r²SCAN+rVV10 predicts that the etch step (*Si)GeHF2 + HCl(g) → *SiH + GeHClF2(g) (HCl breaking the last Ge-Si back bond) on Si(111) surface with each topmost Si atom bonded to one H atom (1.15 nm² supercell) (remark: its k-points omit Γ, so the gap may be too wide) has a pre-reaction highest occupied energy level of the slab with respect to vacuum of -5.51 eV, an E_LUMO (slab, before reaction, vs. vacuum) of -4.08 eV and an E_HOMO − E_vac of the slab (after the step, any gaseous product desorbed) of -5.05 eV.
r²SCAN+rVV10 gives a full inhibitor layer of (dimethylamino)dimethyl(3,3,3-trifluoropropyl)silane (bound by SiMe2(C2H4CF3)(NMe2) + H* → SiC5H10F3* + C2H7N) on amorphous SiO2 film surface with an areal OH density of 4.1/nm² (2.1 molecules per nm² in a 1.45 nm² surface cell) (remark: one patch of a glass that a learned potential made; the slab has a lower form) a HOMO level of the slab relative to vacuum of -7.45 eV and an E_LUMO of the slab relative to E_vac of -1.72 eV.